Computed values

When Mo1 N2 Zr1 (P-3m1, No. 164) (+2% uniaxial strain along [0001]) is calculated with DFT-PBEsol, the mean ε_trans is -0.505 %.
We ran DFT-PBEsol on O6 Pb2 Ru1 Ta1 (P4/mmm, No. 123) (+1% uniaxial strain along [001]) and found that its mean ε_trans is -0.201 %.
We ran DFT-PBE on CuPt-ordered InGaSb2 (R3m, No. 160) (-2.4% uniaxial strain along [0001]) and found that its mean ε_trans is 0.572 %.
When Cd5 Se1 Te4 (I4/mmm, No. 139) (-1% uniaxial strain along [110]) is calculated with DFT-PBEsol, the mean ε_trans is 0.253 %.
When As1 Ga3 Sb2 (I-4m2, No. 119) (-1.2% uniaxial strain along [001]) is calculated with DFT-PBEsol, the mean ε_trans is 0.400 %.
We ran DFT-r2SCAN on Zr3TaAl2C2 (P3m1) (-1.5% uniaxial strain along [0001]) and found that its mean ε_trans is 0.403 %.
We ran DFT-PBEsol on Sr2TiSnO6 (I4/m) (+1.6% uniaxial strain along [001]) and found that its mean ε_trans is -0.473 %.
When Co9 Fe1 (P-6m2, No. 187) (+1.5% uniaxial strain along [1-100]) is calculated with DFT-PBE, the mean ε_trans is -0.464 %.
We ran DFT-PBEsol on Al1 Cu2 In1 Te4 (I-4, No. 82) (+1.2% uniaxial strain along [110]) and found that its mean ε_trans is -0.373 %.
When Ag3 Cu3 Sn2 (P-6m2, No. 187) (+1.2% uniaxial strain along [1-100]) is calculated with DFT-r2SCAN, the mean ε_trans is -0.378 %.
When Cd1 S1 (P63mc, No. 186) (+0.75% uniaxial strain along [0001]) is calculated with DFT-PBEsol, the mean ε_trans is -0.237 %.
We ran DFT-PBEsol on MgZnO2 (P4mm) (+0.75% uniaxial strain along [001]) and found that its mean ε_trans is -0.231 %.
We ran DFT-PBE on C2 Si1 W1 (P63mc, No. 186) (-3% uniaxial strain along [0001]) and found that its mean ε_trans is 0.774 %.
When Hg3 Se1 Te2 (P3m1, No. 156) (-1.2% uniaxial strain along [0001]) is calculated with DFT-PBEsol, the mean ε_trans is 0.360 %.
We ran DFT-PBEsol on Se1 Te2 Zn3 (I-4m2, No. 119) (+2.4% uniaxial strain along [001]) and found that its mean ε_trans is -0.839 %.
We ran DFT-PBE on Cr1 N2 Ti1 (P3m1, No. 156) (-0.75% uniaxial strain along [0001]) and found that its mean ε_trans is 0.273 %.
We ran DFT-PBEsol on Al1 Tc2 (I4/mmm, No. 139) (-2.25% uniaxial strain along [001]) and found that its mean ε_trans is 0.838 %.
When Pt1 Se6 Sn1 V1 (P3m1, No. 156) (+1% uniaxial strain along [11-20]) is calculated with rev-vdW-DF2, the mean ε_trans is -0.383 %.
We ran DFT-PBEsol on Cu2 Ga1 In1 Se4 (I-4, No. 82) (+1.5% uniaxial strain along [001]) and found that its mean ε_trans is -0.587 %.
When Al1 Mg1 O4 Sc1 (R3m, No. 160) (+0.8% uniaxial strain along [11-20]) is calculated with DFT-PBEsol, the mean ε_trans is -0.258 %.
We ran DFT-PBEsol on Gd2 O2 Se1 (P-3m1, No. 164) (+1.5% uniaxial strain along [0001]) and found that its mean ε_trans is -0.392 %.
When Mo2 N3 Nb1 (P-6, No. 174) (-1.5% uniaxial strain along [0001]) is calculated with DFT-r2SCAN, the mean ε_trans is 0.433 %.
We ran DFT-PBEsol on LiFeN (P63mc) (-1.5% uniaxial strain along [0001]) and found that its mean ε_trans is 0.130 %.
When Ge2 Si1 Sn1 (P3m1, No. 156) (-3% uniaxial strain along [1-100]) is calculated with DFT-PBE, the mean ε_trans is 0.724 %.
When δ-WN (P-6m2, No. 187) (-1.6% uniaxial strain along [1-100]) is calculated with DFT-PBE, the mean ε_trans is 0.408 %.
When W2MoCrN4 (P-3m1) (+0.75% uniaxial strain along [11-20]) is calculated with DFT-PBEsol (remark: doubtful), the mean ε_trans is -0.168 %.
We ran DFT-r2SCAN on Hf1 N3 Zr2 (P-3m1, No. 164) (-2.4% uniaxial strain along [11-20]) and found that its mean ε_trans is 0.699 %.
We ran DFT-PBEsol on Al3 Ga1 N4 (P3m1, No. 156) (-0.8% uniaxial strain along [0001]) and found that its mean ε_trans is 0.167 %.
When Ge6 Pb1 Si5 (P3m1, No. 156) (+3% uniaxial strain along [0001]) is calculated with DFT-r2SCAN, the mean ε_trans is -0.442 %.
When Ba2 O6 Ta1 Y1 (P4/mmm, No. 123) (-1% uniaxial strain along [110]) is calculated with DFT-PBEsol, the mean ε_trans is 0.197 %.
When Ba5Bi3 (P63/mcm) (+1% uniaxial strain along [1-100]) is calculated with DFT-PBEsol, the mean ε_trans is -0.294 %.
We ran DFT-PBEsol on rutile GeO2 (-1.2% uniaxial strain along [001]) and found that its mean ε_trans is 0.437 %.